ωB97X-D3(BJ) predicts that the reactant complex of the gas-phase ligand exchange InCl3 + SiH2I2 → InCl2I + SiH2ClI (singlet) has a r(In–Cl) of the scissile bond of 2.33 Å, a Mayer bond order (MBO) of the In–Cl bond cleaved during the reaction of 0.93, a r(Si–I) of the scissile bond of 2.47 Å, a Mayer bond order (MBO) of the Si–I bond cleaved during the reaction of 0.99, an In–I distance (bond formed in the reaction) of 2.87 Å and an In–I Mayer BO (bond made in the reaction) of 0.42.